Calculations on a Si dangling bond (backed by two Si and one O) with As in place of the Si near the interface of SiO2 on Si0.75Ge0.25(001) strained to Si (0.8 Å deep in Si0.75Ge0.25, measured from interface 2) with HSE06 (remark: one site in one model; not checked against measurements) yield a passivation reaction energy (negative if exothermic) exchanging atoms with grey As and Si (Fermi level at mid-gap of Si0.75Ge0.25) of 0.01 eV.
With HSE06, we obtain for arsenic substituting for a threefold-coordinated silicon atom bonded to three nitrogen atoms close to the interface of SiO2 on Si3N4 (in the amorphous Si3N4, 6.8 Å away from interface 1) (remark: one site in one model; not checked against measurements) a passivation reaction energy (negative if exothermic) exchanging atoms with grey As and Si (Fermi level at mid-gap of amorphous Si3N4) of 2.77 eV.